Computed values

Al2In3N3P2 (space group R3m) by PET-OMat-S (machine-learned potential) → formation energy -0.26 eV/atom
Ba3SiSe5 (space group I4/mcm) by LDA (remark: doubtful: it includes the strain energy of another functional's geometry) → formation energy -1.57 eV/atom
CoCu3Al2 (space group Cmmm) by r2SCAN+rVV10 → formation energy -0.15 eV/atom
ZnMg3Hg2S6 (space group Cm) by PBEsol → formation energy -0.90 eV/atom
Al4AsSb3 (space group P-4m2) by r2SCAN → formation energy -0.32 eV/atom
Hg2PdRb2Cl8 (space group C2/m) by r2SCAN → formation energy -1.27 eV/atom
Mg5SSe4 (space group Immm) by OFR2 → formation energy -1.37 eV/atom
BiCdO2I (space group I4mm) by AM05 → formation energy -0.97 eV/atom
Fe4PdPt3 (space group I4/mmm) by PET-OMat-S (machine-learned potential) → formation energy -0.20 eV/atom
SnSeS (space group I212121) by PET-OMat-S+D3(BJ) (machine-learned potential) (remark: doubtful: it relaxed to a cell whose proportions differ from the given one's by over 8%) → formation energy -0.36 eV/atom
GaCuAu (space group P3m1) by HSE06 → formation energy -0.11 eV/atom
Ag2CaS2 (space group I41/amd) by HSE06 → formation energy -0.96 eV/atom